Simulation summary

Crystal; Space group; Method; Bulk modulus K [GPa]
MgTaIrZn; F-43m; PBEsol; 178
TaNbN2; Imm2; PBEsol; 350
Zr3TaW8; P3m1; PET-OMat-S (machine-learned potential); 209
BaSrF2; R-3m; PET-MAD-S 1.6 (machine-learned potential); 36